Computed values

wurtzite BeO in P63mc, B on Be's site next to a vacancy of Be, charge -1, Cs symmetry by PBEsol at r2SCAN's lattice → d_min(B–O) at the defect 1.421 Å